4H-carborundum, complex of boron on the carbon site and a silicon vacancy defect, 4H polytype, charge -3, on the Si site with 4 C at 1.88 to 1.89 Å and the C site with 4 Si at 1.88 to 1.90 Å
functional: DFT-r2SCAN
remark: such values missed their lab check
C 1s BE(defective) − BE(pristine), initial state only, 2-atom mean for the lower-valued of 2 kinds of site at 2.5 Å from the defect centre: -2.52 eV
initial-state C 1s core-level binding energy shift relative to the pristine crystal for an atom 2.5 Å from the defect center (higher value of 2 inequivalent site types at that distance): -2.42 eV